formula; symmetry; case; functional; remark; result
SnHfNb2S8; P2/m; neutral S vacancy (next to 1 Nb and 2 Sn), 24-atom cell; r2SCAN+D3(BJ); -; "mean outward shift of the defect site's first shell of neighbours -0.117 Å; largest shift of a host atom 0.437 Å"
HfTi2GeO8; No. 25; point defect Si_{Ge}, 1 in every 4 substituted; DFT (PBEsol); -; "calculated widest gap near the Fermi level 1.856 eV; calculated gap between filled and empty levels 1.856 eV"
(001) VMo surface; No. 129; 12.2 Å slab; hybrid DFT (HSE06); -; work function 3.96 eV
Hf4AuC2S; P-6m2; -; DFT (PBEsol); -; density of states within about 0.4 eV of the Fermi level 0.420 states/eV per atom
RbMgBO3; No. 198; -; EV93; -; "calculated widest gap near the Fermi level 5.144 eV; calculated gap between filled and empty levels 5.144 eV"
Hf2IrAl8; No. 123; neutral point defect O_{i}, 33-atom cell, μ_i = μ_i(pure element); DFT (LDA); doubtful: it includes the strain energy of another functional's geometry; formation energy -3.80 eV
AcFBrI; R3m; sheet, 1 layer; r2SCAN+D3(BJ); -; mean electron effective mass 0.60 m_e
Sc5Si3; P63/mcm; W substituting for Sc (15-fold site), 1 in 30; hybrid DFT (HSE06); -; density of states within about 0.4 eV of the Fermi level 0.430 states/eV per atom